First-principles data

amorphous MgSiO3, reaction Mg-O + H2 → Mg-H + H-O of one molecule with one Mg-O bond, at one 1.99 Å bond picked as typical, with the attacked Mg bonded to 5 O, and the leaving O to 1 Si and 2 Mg at angles of 121° and 145° to the bond, at the transition state
functional: r²SCAN+rVV10
remark: a learned potential made the glass; other bonds change too; the attacked bond doesn't fully break; a higher saddle may lie on the way
Bader charge on the attacked Mg atom: 1.68 e
net Bader charge on the departing O: -1.52 e
partial charge (Bader) on the attacking H of the molecule: -0.70 e
QTAIM charge of the transferred H atom: 0.62 e